[PBEsol] PtPbS (platinum lead sulfide) (Pca21, orthorhombic): bulk modulus B = 118 GPa
[HSE12] Mg4Zn2S4TeSe (Cm, monoclinic): bulk modulus B = 58 GPa